HfZrSi2O8 (Amm2), at 1.5 GPa by rev-vdW-DF2 => reciprocal of the direction-averaged inverse hole effective mass 1.306 m_e